Simulation summary

Compound, System, Functional, Remark, Energy relative to the wurtzite phase [meV per formula unit]
"zinc-blende-type AlN alloyed with Li and Ta at cation fractions of 4.17% and 4.17%, respectively", "zero stress, one Al44Li2Ta2N48 special quasirandom structure (SQS)", GGA-PBEsol, not checked against measurements, 82.1
B3 (zinc blende) Al0.75Sc0.25N substitutionally doped with 8.33 cation% Ti and 8.33 anion% C, "zero stress, one Al32Sc12Ti4C4N44 special quasirandom structure (SQS)", HSE06 on r2SCAN+rVV10 geometries, not checked against measurements, 123.2
"Ca/Sn co-substituted GaN in the layered hexagonal phase, kept flat, with cation-site fractions of 8.33% and 8.33%, respectively", "zero stress, one Ga40Ca4Sn4N48 special quasirandom structure (SQS)", r2SCAN+rVV10, not checked against measurements, 388.9
oxygen-deficient layered hexagonal Zn0.67Mg0.33O (no buckling allowed) with Na at a cation fraction of 8.33% compensated by vacancies at 4.17% of the oxygen positions, "zero stress, one Zn28Mg16Na4O46 special quasirandom structure (SQS)", GGA-PBEsol, not checked against measurements, 47.5
"zinc-blende-type AlN alloyed with In and Y at cation fractions of 4.17% and 4.17%, respectively", "zero stress, one Al44In2Y2N48 special quasirandom structure (SQS)", r2SCAN+rVV10, not checked against measurements, 50.4
zinc blende Zn0.67Mg0.33O with La on 4.17% of the cation sites and compensating vacancies on 2.08% of the cation sites, "stress-free, one quasi-random Zn29Mg16La2O48 cell", r²SCAN, not checked against measurements, 40.2
layered hexagonal (held flat) GaN with Be on 8.33% of the cation sites and Ti on 8.33% of the cation sites, "stress-free, one quasi-random Ga40Be4Ti4N48 cell", LDA, not checked against measurements, 365.6
zinc blende Al0.75Sc0.25N with Hf on 4.17% of the cation sites and C on 4.17% of the anion sites, "stress-free, one quasi-random Al34Sc12Hf2C2N46 cell", LDA, not checked against measurements, 114.8